HSE06 predicts that the (11-20) CdInAlO4 surface [R3m, #160] (6.7 Å thin film) has a calculated band gap of 2.6 eV. PBEsol predicts that the (11-20) BAlN2 surface [P3m1, #156] (7.1 Å thin film) has a calculated band gap of 2.4 eV. HSE06@PBE predicts that an ultrathin sheet of Sn5ZnO6 [Pm, #6] (1L nanosheet) has a calculated band gap of 3.5 eV. LDA gives the (10-10) hexagonal diamond Si surface [P6_3/mmc, #194] (slab thickness 6.7 Å, H-passivated) a calculated band gap of 1.1 eV. In the lab, bulk Si (4H, P63/mmc) shows an optical gap of 1.2 eV (single crystal). HSE06@PBE predicts that the (11-20) alpha-LiGaO2 surface (5.8 Å thin film) has a calculated band gap of 4.3 eV. Measurements on bulk LiGaO2 (orthorhombic, Pna21) find a band gap of 5.6 eV. LDA predicts that the (110) SnHfO4 surface [I4_1md, #109] (4.8 Å thin film) has a calculated band gap of 2.3 eV. r2SCAN+SOC gives the (100) ThBi2 surface [P4/nmm, #129] (11.3 Å thin film) a calculated band gap of 0.0 eV. LDA predicts that the (010) FeNiB surface [Ima2, #46] (5.0 Å thin film) has a calculated band gap of 0.0 eV.